Calculated properties

orthorhombic GaAl₂B₂P₅ in Imm2; TM (remark: doubtful: it includes the strain energy of another functional's geometry); energy of formation -0.3 eV per atom
tetragonal HfTiPt₉In in I4/mmm; r²SCAN+rVV10 (remark: doubtful: it includes the strain energy of another functional's geometry); energy of formation -0.9 eV per atom
monoclinic Hf₂SnSe₆ in C2/m; mBEEF (remark: doubtful: it includes the strain energy of another functional's geometry); energy of formation -1.0 eV per atom
orthorhombic Sc₃InCr₂O₁₂ in Amm2; LAK (remark: doubtful: it includes the strain energy of another functional's geometry); energy of formation -2.6 eV per atom
TiTa2C2 in C2/c; DFT-HSE06 (remark: doubtful: it includes the strain energy of another functional's geometry); energy of formation -0.8 eV per atom
tetragonal ordered Ta₀.₈Nb₀.₂Mo in P4/mmm; optB88-vdW (remark: doubtful: it includes the strain energy of another functional's geometry); energy of formation -0.2 eV per atom
Ba2FeBiO6 in Fm-3m; DFT-r2SCAN (remark: not the ground state); energy of formation -2.1 eV per atom
WMo2O8 in P-3m1; DFT-HSE06 (remark: doubtful: it includes the strain energy of another functional's geometry); energy of formation -1.9 eV per atom
tetragonal Al₂S₃ in I4₁md; DFT-PBEsol; energy of formation -1.0 eV per atom [observed: Al2S3 (P61): formation enthalpy -172.9 kcal/mol (298 K, combustion microbomb calorimetry)]
tetragonal Rh₃Pt₅ in I4/mmm; DFT-r2SCAN; energy of formation 0.0 eV per atom
triclinic RaBr₄ in P-1; DFT-HSE06 (remark: doubtful: it includes the strain energy of another functional's geometry); energy of formation -1.5 eV per atom
Ca4PtAu in P4/mmm; DFT-PBEsol; energy of formation -0.6 eV per atom